crystal  space group  system  functional  remark  result
CaBaSi4  P6/mmm  2/2 superlattice  optPBE-vdW  -  cell volume per atom 23.2 A^3/atom
TiZrHf2N2  Pm  1/1 superlattice  GGA-PBEsol  -  cell volume per atom 14.7 A^3/atom
FeMnTa  Imma  -  PET-OMat-S (machine-learned potential)  -  Hill-averaged shear modulus G_H 74.10 GPa; polycrystalline Young's modulus (Hill) 197.0 GPa; ω_max(Γ) of the simulation cell 327.9 cm^-1; Poisson's ratio (Voigt–Reuss–Hill average) 0.329; longitudinal sound velocity v_l (polycrystalline) 4.833 km/s; speed of sound (shear waves, polycrystal) 2.438 km/s
SrBaOTe  P4/nmm  1/1 superlattice  r2SCAN meta-GGA  -  electron effective mass m* 0.37 mₑ
Cd2Zn2S2SeTe  P-4  2/2 superlattice  HSE06 hybrid DFT  -  computed bandgap energy 2.03 eV
Zr4CN2  I-4m2  -  r2SCAN meta-GGA  doubtful  heat of formation -1.46 eV/atom
CoMoWTi  Imm2  -  HSE06 hybrid DFT  -  density of states within about 0.4 eV of the Fermi energy 0.565 states/eV per atom; spin polarisation in the vicinity of the Fermi level 20.36 %; largest atomic spin magnetic moment 1.937 μ_B
CdMgSe2  I-42d  -  HSE06 hybrid DFT  -  cell volume per atom 27.6 A^3/atom
Ga4LaCa  F-43m  -  TM  -  density of states within about 0.4 eV of the Fermi energy 0.539 states/eV per atom
ZrSeHI  -  nanosheet  HSE06+D3  doubtful  IP 4.93 eV
Po3Bi2  -  sheet, two layers, turned 180°, Po over Po  HSE06+D3  -  IP 4.90 eV
CdZnCa2P2  Cm  1/1 superlattice  HSE06 hybrid DFT  -  cell volume per atom 22.9 A^3/atom
KFe2Se2  I4/mmm  -  GGA-PBEsol  -  cell volume per atom 19.8 A^3/atom
rock-salt indium monoselenide  -  -  MS-B86bl  -  cell volume per atom 25.4 A^3/atom
Cu4Ge2TeSSe4  Cm  2 + 2 superlattice  r2SCAN meta-GGA  -  reflectivity R(λ = 589 nm) 33.41 %; refractive index n (λ = 589 nm) 3.105; optical extinction coefficient at a wavelength of 589 nm 1.341; refractive index n (λ = 193 nm) 2.139; optical extinction coefficient at a wavelength of 193 nm 1.664
ScYN2  P4/nmm  2/2 superlattice  HSE06 hybrid DFT  -  cell volume per atom 13.0 A^3/atom
PdSr3Ba2  Immm  -  MACE-MPA-0 (machine-learned potential)  -  heat of formation -0.23 eV/atom
PdV5  P4/mmm  -  WC  -  density of states within about 0.4 eV of the Fermi energy 1.211 states/eV per atom
Ta2Te2Se3S3  Pm  1/1 superlattice  TASK  -  density of states within about 0.4 eV of the Fermi energy 0.255 states/eV per atom
Zr4C3S  Cmmm  -  GGA-PBEsol  -  density of states within about 0.4 eV of the Fermi energy 0.289 states/eV per atom
Zr2TeSe  Pmc21  1/1 superlattice  r2SCAN meta-GGA  -  heat of formation -1.20 eV/atom
MoCoTa  P-4m2  2/2 superlattice  r2SCAN meta-GGA  -  Debye temperature Θ_D from the average sound velocity 322.1 K
K6OSe2  P-3m1  -  CAM-B3LYP  -  median of the energy distribution of optical transitions 9.809 eV
InAlCu10  P-62m  1/1 superlattice  mBEEF  -  computed bandgap energy 0.00 eV